Calculated properties

Within transition-state theory on rev-vdW-DF2//r2SCAN+rVV10 (no better than guessing on published processes), the initial uptake of tricarbonyl(trimethylenemethane)ruthenium after the inhibitor bis(dimethylamino)dimethylsilane (100 Pa; a layer with a one-molecule gap in each cell wherever it stays, which leaves SiOCH with none) on bare Mo(110) versus methylated amorphous SiO2 (a model of SiOCH), with 2.8 Si-CH3 and 1.4 OH per nm² (precursor at 10 Pa) (remark: this method missed its lab check on sticking probabilities; first steps on ideal surfaces, not a film's selectivity; one patch of a glass that a learned potential made; the limits are for a further step that takes 1 s or no time; the slab may have a lower form; this approach missed its lab check on selectivity; uptake on Mo(110) may be too high; uptake on SiOCH may be too low) is found to have a lower limit of log10 of the uptake rate on Mo(110) over that on SiOCH (250 °C) of 9.9, a lower limit of log10 of the uptake rate on Mo(110) over that on SiOCH (350 °C) of 9.0, a upper limit of log10 of the uptake rate on Mo(110) over that on SiOCH (250 °C) of 12.3 and a upper limit of log10 of the uptake rate on Mo(110) over that on SiOCH (350 °C) of 13.1.